DFT results

BaRh2Zn in R-3m by HSEsol → density of states within about 0.2 eV of the Fermi level 0.328 states/eV per atom, mean Fermi velocity 5.148 10⁵ m/s
VW2Si6 in C222, (001) surface, 12.9 Å film by HSE06 → density of states within about 0.2 eV of the Fermi level 0.293 states/eV per atom
CoPtNi2Si5 in P3m1, (11-20) surface, 5.6-Å-thick slab by PBEsol → density of states within about 0.2 eV of the Fermi level 0.425 states/eV per atom
PtNi5Al6 in Cmmm, (0 1 0) surface, 12.3-Å-thick slab by r2SCAN → density of states within about 0.2 eV of the Fermi level 0.434 states/eV per atom
SrCrNiP2 in I-4m2 by optB86b-vdW+SOC → density of states within about 0.2 eV of the Fermi level 0.618 states/eV per atom
ZrTaIr2 in P4/mmm, (1 1 0) surface, 8.4-Å-thick slab by HLE17 → density of states within about 0.2 eV of the Fermi level 1.031 states/eV per atom
Pt5Pd3 in P4/mmm, (1 1 0) surface, 3.9-Å-thick slab by PBEsol (remark: doubtful) → density of states within about 0.2 eV of the Fermi level 1.821 states/eV per atom
Pt2B, slab cut parallel to the (010) plane, thickness of about 8 Å, with substitution of the outermost Pt by Ni by LDA → density of states within about 0.2 eV of the Fermi level 0.505 states/eV per atom